First-principles data

formula  case  method  partial atomic charge (Hirshfeld) on Ir in product 1 [e]  r_Cl–H (new bond in product 2) [Å]  Mayer bond order of the new Cl-H bond in the second product  q(Cl) (Hirshfeld, second product) [e]
gas-phase abstraction Ir(MeCp)(chd) + Cl → Ir(cyclo[C(CH2)CHCHCHCH])(chd) + HCl  chd: 1,3-cyclohexadiene  ωB97X-D3(BJ)  0.16  1.28  0.99  -0.13